{"formula": "orthorhombic NbSi", "sg": "#62", "xc": "r2SCAN", "spectral reflectance R(λ) at 450 nm [%]": 45, "spectral reflectance R(λ) at 550 nm [%]": 49, "spectral reflectance R(λ) at 633 nm [%]": 56, "spectral reflectance R(λ) at 650 nm [%]": 56}
{"formula": "Mg4Zn2In5", "sg": "P2/m", "xc": "r2SCAN", "elastic shear modulus [GPa]": 15.5, "tensile modulus [GPa]": 42.0, "Poisson's ratio": 0.36, "crystal density [g cm⁻³]": 5.61, "modulus of hydrostatic compression [GPa]": 49.4, "universal elastic anisotropy (AU)": 0.52}
{"formula": "C10H8N4O2", "sg": "P-1", "xc": "r2SCAN+rVV10", "energy above hull (E_hull) [meV per atom]": 439, "cohesive energy (E_coh) [eV/atom]": 4.97, "crystal density [g cm⁻³]": 1.53}
{"formula": "triclinic C24H37AuCl4O10", "sg": "#2", "xc": "r2SCAN+rVV10", "effective mass of electrons [m0]": 0.95}
{"formula": "orthorhombic CoF6FeFr", "sg": "#74", "xc": "r2SCAN+U", "shortest Fe–F bond length [angstrom]": 1.92, "shortest Co–F bond length [angstrom]": 1.99, "shortest Fr–F bond length [angstrom]": 3.13}
{"formula": "ScMgZrPd", "sg": "P4mm", "xc": "r2SCAN", "mean Bader effective charge QB of Sc [e]": 1.33, "mean Bader effective charge QB of Mg [e]": 1.30, "mean Bader effective charge QB of Zr [e]": -0.65, "mean Bader effective charge QB of Pd [e]": -1.97}
{"formula": "Y13Sc3", "sg": "Amm2", "xc": "r2SCAN", "elastic shear modulus [GPa]": 28.5, "tensile modulus [GPa]": 70.1, "Poisson's ratio": 0.23, "crystal density [g cm⁻³]": 4.18, "modulus of hydrostatic compression [GPa]": 42.9, "universal elastic anisotropy (AU)": 0.06}
{"formula": "double perovskite DyO6RuSr2", "xc": "r2SCAN", "bulk/shear modulus ratio": 2.08, "longitudinal speed of sound [km/s]": 6.20, "vt [km/s]": 3.36, "average sound speed v_avg [km/s]": 3.75, "Debye temperature [K]": 467, "amorphous limit of the lattice thermal conductivity [W/mK]": 1.3}